Sc2Pd3Al (space group P-3m1, trigonal), Sc_Pd^{0} (next to 3 Al, 6 Pd and 5 Sc), 48 atoms per supercell / r2SCAN meta-GGA / average outward movement of the atoms coordinating the defect site 0.024 Å / largest host-atom relaxation distance 0.225 Å
Rb5AgO2Te (space group P4/mmm, tetragonal), V_Ag^{0}, 36 atoms per supercell / r2SCAN meta-GGA / average outward movement of the atoms coordinating the defect site 0.142 Å / largest host-atom relaxation distance 0.142 Å
NbMoSi (space group Pnma, orthorhombic), V_Nb^{0}, 24 atoms per supercell / r2SCAN meta-GGA / average outward movement of the atoms coordinating the defect site -0.025 Å / largest host-atom relaxation distance 0.153 Å
Zr3Mn8Ga (space group P3m1, trigonal), V_Zr^{0} (next to 12 Mn and 4 Zr), 36 atoms per supercell / DFT (PBEsol) (remark: doubtful) / average outward movement of the atoms coordinating the defect site -0.020 Å / largest host-atom relaxation distance 0.290 Å
Nb3Mo2 (space group I4/mmm), neutral Mo vacancy, 25-atom cell / r2SCAN meta-GGA / average outward movement of the atoms coordinating the defect site -0.040 Å / largest host-atom relaxation distance 0.051 Å
Ti3TaGe2Si6 (space group C222, orthorhombic), Ta_Ti^{0} (next to 4 Ge and 6 Si), 48 atoms per supercell / r2SCAN meta-GGA / average outward movement of the atoms coordinating the defect site 0.021 Å / largest host-atom relaxation distance 0.046 Å
Zr2AlC (space group R-3m, rhombohedral), V_Al^{0}, 28 atoms per supercell / r2SCAN meta-GGA / average outward movement of the atoms coordinating the defect site 0.062 Å / largest host-atom relaxation distance 0.127 Å
Ti2NbAl9 (space group Immm), neutral Ti vacancy, 36-atom cell / r2SCAN meta-GGA / average outward movement of the atoms coordinating the defect site -0.018 Å / largest host-atom relaxation distance 0.130 Å
NbGeAs (space group P4/nmm, tetragonal), Nb_Ge^{0}, 24 atoms per supercell / r2SCAN meta-GGA / average outward movement of the atoms coordinating the defect site 0.032 Å / largest host-atom relaxation distance 0.048 Å
In2GaAl3Sb6 (space group Pm, monoclinic), V_Sb^{0} (site 5 of 6), 24 atoms per supercell / r2SCAN meta-GGA / average outward movement of the atoms coordinating the defect site -0.131 Å / largest host-atom relaxation distance 0.644 Å
KMg4Sb3 (space group P4/mmm), neutral K vacancy, 32-atom cell / r2SCAN meta-GGA / average outward movement of the atoms coordinating the defect site -0.007 Å / largest host-atom relaxation distance 0.093 Å
TiGaF5 (space group C2/c, monoclinic), Ga_Ti^{0}, 28 atoms per supercell / DFT (PBEsol) / average outward movement of the atoms coordinating the defect site 0.038 Å / largest host-atom relaxation distance 0.555 Å
Mg4Rh2AuCu (space group R-3m, rhombohedral), V_Mg^{0} (8-fold site), 32 atoms per supercell / r2SCAN meta-GGA / average outward movement of the atoms coordinating the defect site -0.079 Å / largest host-atom relaxation distance 0.124 Å
InBiO4 (space group P2/c, monoclinic), In_Bi^{0}, 24 atoms per supercell / HSE06 hybrid DFT / average outward movement of the atoms coordinating the defect site 0.047 Å / largest host-atom relaxation distance 0.152 Å
Ti2Nb2CN3 (space group P4mm), neutral C-on-N antisite (site 3 of 3), 32-atom cell / r2SCAN meta-GGA / average outward movement of the atoms coordinating the defect site -0.044 Å / largest host-atom relaxation distance 0.060 Å
SrMg2Ir4Si4 (space group I-42m, tetragonal), V_Mg^{0}, 33 atoms per supercell / DFT (PBEsol) / average outward movement of the atoms coordinating the defect site -0.018 Å / largest host-atom relaxation distance 0.167 Å